We ran PBEsol on Ti<sub>5</sub>CN<sub>4</sub> (space group R-3m, No. 166) and found that its density of states within about 0.4 eV of the Fermi level is 0.374 states/eV per atom.
When a lead-on-cadmium substitution (Pb<sub>Cd</sub>) (next to 8 Cd and 2 Sb) in Cd<sub>6</sub>SnSb (space group P4/mmm, No. 123) (16.7% Pb doping) is calculated with PBE+D3(BJ), the density of states within about 0.4 eV of the Fermi level is 0.420 states/eV per atom.
When Hf2SSe2Te (space group P3m1) is calculated with optB88-vdW (remark: doubtful), the density of states within about 0.4 eV of the Fermi level is 0.154 states/eV per atom.
When a fluorine-on-carbon substitution (F<sub>C</sub>) in TaC (tantalum carbide) (space group I4/mmm, No. 139) (-2% (001) epitaxial strain, dopant fraction 1/16) is calculated with PBE (remark: doubtful: the k-mesh, or the interpolation on it, may be too coarse), the density of states within about 0.4 eV of the Fermi level is 0.308 states/eV per atom.
When a neutral O vacancy (site 2 of 3) in NbV3O8 (space group Cmmm) (24-atom cell) is calculated with r²SCAN+rVV10, the density of states within about 0.4 eV of the Fermi level is 0.296 states/eV per atom, the spin polarisation near the Fermi level is 98.53 %, the net spin moment of the cell is 10 μB and the largest spin moment on one atom is 1.356 μB.
When a neutral Fe-on-Al antisite in L12 AlFe3 (space group Pm-3m) (32-atom cell) is calculated with PBEsol, the density of states within about 0.4 eV of the Fermi level is 0.877 states/eV per atom, the spin polarisation near the Fermi level is -21.63 %, the net spin moment of the cell is 56.5 μB and the largest spin moment on one atom is 2.417 μB.
We ran r2SCAN on MgScZr6Si8 (space group C2) and found that its density of states within about 0.4 eV of the Fermi level is 0.390 states/eV per atom.
We ran PBEsol on a cobalt-on-nickel substitution (Co<sub>Ni</sub>) (site 1 of 2) in Ni<sub>2</sub>GeSi (space group P2<sub>1</sub>/m, No. 11) (6.25% Co doping) and found that its density of states within about 0.4 eV of the Fermi level is 0.300 states/eV per atom.
We ran PBEsol on hcp cobalt (space group P6<sub>3</sub>/mmc, No. 194) and found that its density of states within about 0.4 eV of the Fermi level is 0.979 states/eV per atom, its spin polarisation near the Fermi level is -46.90 % and its largest spin moment on one atom is 1.580 μB. As measured, it has an ordered moment of 1.72 μB (for Co, 0 K, neutron diffraction).
We ran PBE+D3(BJ) on V_S[0] (next to 1 Hf and 2 Ta) in HfTaS2Se2 (space group Pm) (cell size N_atoms = 24) and found that its density of states within about 0.4 eV of the Fermi level is 0.337 states/eV per atom.
When Zn3CdTe4 (space group Pm-3m) is calculated with PBE+D3(BJ), the density of states within about 0.4 eV of the Fermi level is 0.406 states/eV per atom.
We ran PBE on neutral nickel on the palladium site (Ni<sub>Pd</sub>) in PdNi (space group R-3m, No. 166) (supercell of 32 atoms) and found that its density of states within about 0.4 eV of the Fermi level is 1.504 states/eV per atom, its spin polarisation near the Fermi level is -64.58 %, its net spin moment of the cell is 17.11 μB and its largest spin moment on one atom is 0.818 μB.
We ran r2SCAN on Mg<sub>3</sub>Ag<sub>4</sub>In (space group R-3m, No. 166) and found that its density of states within about 0.4 eV of the Fermi level is 0.248 states/eV per atom.
When Ge substituting for Sn (3-fold site) in MgAu2PbSn2 (space group R3m) (12.5% Ge) is calculated with PBE, the density of states within about 0.4 eV of the Fermi level is 0.384 states/eV per atom.
We ran PBEsol on a neutral rhodium vacancy (V<sub>Rh</sub>) in RhTe<sub>2</sub> (rhodium ditelluride) (space group Pa-3, No. 205) (supercell of 24 atoms) and found that its density of states within about 0.4 eV of the Fermi level is 0.513 states/eV per atom.
We ran PBE on a tungsten-on-titanium substitution (W<sub>Ti</sub>) (site 4 of 4) in Ti<sub>6</sub>TaVC<sub>4</sub> (space group Cm, No. 8) (1 out of 12) and found that its density of states within about 0.4 eV of the Fermi level is 0.711 states/eV per atom.
We ran LDA on an antimony-on-germanium substitution (Sb<sub>Ge</sub>) in GeSi<sub>7</sub> (space group R3, No. 146) (1 out of 4) and found that its density of states within about 0.4 eV of the Fermi level is 0.193 states/eV per atom.
When PdNiGe (space group P4/nmm, No. 129) is calculated with optB88-vdW, the density of states within about 0.4 eV of the Fermi level is 0.232 states/eV per atom.
When a neutral aluminum vacancy (V<sub>Al</sub>) (site 2 of 5) in Ti<sub>3</sub>Co<sub>4</sub>Al<sub>5</sub> (space group Pm, No. 6) (supercell of 24 atoms) is calculated with r2SCAN, the density of states within about 0.4 eV of the Fermi level is 0.650 states/eV per atom.
When an arsenic-on-sulfur substitution (As<sub>S</sub>) in Na<sub>4</sub>CaCS (space group P-6m2, No. 187) (1 out of 4) is calculated with PBEsol, the density of states within about 0.4 eV of the Fermi level is 0.244 states/eV per atom.
When Ga substituting for Pt (next to 3 S and 3 Te) in Pt2S2SeTe (space group P3m1) (25% Ga) is calculated with LDA (VWN) (remark: doubtful: the average over energy may be far from the value at the Fermi level itself, and can even change the other way), the density of states within about 0.4 eV of the Fermi level is 0.271 states/eV per atom.
When Zn substituting for In in AuInGe2N4 (space group I-4) (1 in 4) is calculated with PBE+D3(BJ) (remark: doubtful), the density of states within about 0.4 eV of the Fermi level is 0.148 states/eV per atom.
When a neutral aluminum vacancy (V<sub>Al</sub>) in TiAl (titanium aluminide) (space group P-6m2, No. 187) (supercell of 36 atoms) is calculated with WC, the density of states within about 0.4 eV of the Fermi level is 1.112 states/eV per atom.
When GaAl<sub>3</sub>N<sub>2</sub>As<sub>2</sub> (space group R3m, No. 160) is calculated with PBEsol, the density of states within about 0.4 eV of the Fermi level is 0.163 states/eV per atom.